DFT results

ThCr2Si2-type Ir$_{2}$LuSi$_{2}$, (0 0 1)-oriented surface, alternate slab termination by r2SCAN+rVV10 => surface energy 2.1 J/m²